Calculated properties

With HSEsol, we obtain for LiAlSiS4 [I222] a volume per atom of 22 A^3/atom. Calculations on GeNCl [#31] with rev-vdW-DF2 yield a net magnetic moment μ of 0.0 μ_B/atom.